DFT results

According to r2SCAN+rVV10 with HSE06 band edges, cubic BAs (110) covered by orthorhombic CaZrO3 (001) has a valence band lineup (CaZrO3 measured from BAs) of -4.44 eV and a conduction band lineup (CaZrO3 measured from BAs) of -0.564 eV. At the r2SCAN+rVV10 with HSE06 band edges level, P63/mmc InSe(0001) on P-1 Fe3Al2Si3(001) shows a valence band lineup (InSe measured from Fe3Al2Si3) of -0.677 eV and a conduction band lineup (InSe measured from Fe3Al2Si3) of -0.560 eV. According to r2SCAN+rVV10 with HSE06 band edges, P63/mmc LaSeF(10-10) on P4/nmm CaHCl(001) has a valence band lineup (LaSeF measured from CaHCl) of 0.890 eV and a conduction band lineup (LaSeF measured from CaHCl) of -1.58 eV. At the r2SCAN+rVV10 with HSE06 band edges level, rhombohedral BaTiO3 (11-20) covered by monoclinic Pb2O3 (100) shows a valence band lineup (Pb2O3 measured from BaTiO3) of 1.30 eV and a conduction band lineup (Pb2O3 measured from BaTiO3) of -0.382 eV. At the r2SCAN+rVV10 with HSE06 band edges level, monoclinic TaON (11-1) covered by rhombohedral AgInO2 (01-12) shows a valence band lineup (AgInO2 measured from TaON) of -0.0826 eV and a conduction band lineup (AgInO2 measured from TaON) of -1.54 eV. At the r2SCAN+rVV10 with HSE06 band edges level, orthorhombic SrTa2O6 (001) covered by tetragonal TmOI (001) (remark: 4f levels left out) shows a valence band lineup (TmOI measured from SrTa2O6) of 1.24 eV and a conduction band lineup (TmOI measured from SrTa2O6) of 0.449 eV. According to r2SCAN+rVV10 with HSE06 band edges, cubic Si (111) covered by orthorhombic Cu3PSe4 (010) has a valence band lineup (Cu3PSe4 measured from Si) of -0.0350 eV and a conduction band lineup (Cu3PSe4 measured from Si) of -0.0791 eV. According to r2SCAN+rVV10 with HSE06 band edges, TiO2 (110) (P42/mnm) covered by monoclinic XeF3 (010) has a valence band lineup (XeF3 measured from TiO2) of -0.609 eV and a conduction band lineup (XeF3 measured from TiO2) of 0.248 eV. At the r2SCAN+rVV10 with HSE06 band edges level, P61 In2Se3(10-10) on P21/c LaVO4(001) shows a valence band lineup (In2Se3 measured from LaVO4) of 2.77 eV and a conduction band lineup (In2Se3 measured from LaVO4) of -0.483 eV. At the r2SCAN+rVV10 with HSE06 band edges level, Pnma K2SO4(100) on P63mc GaN(11-20) shows a valence band lineup (K2SO4 measured from GaN) of -1.45 eV and a conduction band lineup (K2SO4 measured from GaN) of 2.93 eV. At the r2SCAN+rVV10 with HSE06 band edges level, P63/mmc Li3As(0001) on P63mc CdS(0001)A, fit 2 shows a valence band lineup (Li3As measured from CdS) of 1.91 eV and a conduction band lineup (Li3As measured from CdS) of 0.800 eV. At the r2SCAN+rVV10 with HSE06 band edges level, tetragonal Cu2WS4 (001) covered by monoclinic ZrSe3 (001) shows a valence band lineup (ZrSe3 measured from Cu2WS4) of 0.699 eV and a conduction band lineup (ZrSe3 measured from Cu2WS4) of -0.656 eV. At the r2SCAN+rVV10 with HSE06 band edges level, cubic AlP (110) covered by hexagonal WSe2 (0001) shows a valence band lineup (WSe2 measured from AlP) of 1.28 eV and a conduction band lineup (WSe2 measured from AlP) of 0.426 eV. At the r2SCAN+rVV10 with HSE06 band edges level, P63mc BeO(10-10) on P42/mnm TiO2(110), fit 2 shows a valence band lineup (BeO measured from TiO2) of 0.597 eV and a conduction band lineup (BeO measured from TiO2) of 6.82 eV. At the r2SCAN+rVV10 with HSE06 band edges level, cubic InP (100) covered by cubic SrO (100) shows a valence band lineup (SrO measured from InP) of -2.11 eV and a conduction band lineup (SrO measured from InP) of 1.28 eV. At the r2SCAN+rVV10 with HSE06 band edges level, cubic GaSb (110) covered by tetragonal CsAuCl3 (112) shows a valence band lineup (CsAuCl3 measured from GaSb) of -1.22 eV and a conduction band lineup (CsAuCl3 measured from GaSb) of -0.999 eV.